DFT results

Crystal & Symmetry & Functional & Volume [Å³/atom] \\
\hline
InGaScAsS3 & Cm & r²SCAN & 26.5 \\